First-principles data

formula, space group, theory, result
monoclinic LiLa₂FeO₆, P2₁/c, DFT-PBE, maximum atomic magnetic moment μ_max 2.18 Bohr magnetons; μ0M 0.00 T; energy of the lowest non-ferromagnetic order relative to the ferromagnetic state -13 meV per magnetic atom
rhombohedral Y₂FeIr₃, R3̄m, DFT-r2SCAN, maximum atomic magnetic moment μ_max 2.93 Bohr magnetons; μ0M 0.00 T; magnitude of the spin polarization at the Fermi level 0.0 %; energy of the lowest non-ferromagnetic order relative to the ferromagnetic state -21 meV per magnetic atom
CaTiF4, I41/amd, r²SCAN+U, maximum atomic magnetic moment μ_max 1.50 Bohr magnetons; μ0M 0.31 T; energy of the lowest non-ferromagnetic order relative to the ferromagnetic state 1 meV per magnetic atom
monoclinic U₂TaC₂, C2/m, DFT-r2SCAN, maximum atomic magnetic moment μ_max 0.25 Bohr magnetons; magnitude of the spin polarization at the Fermi level 0.0 %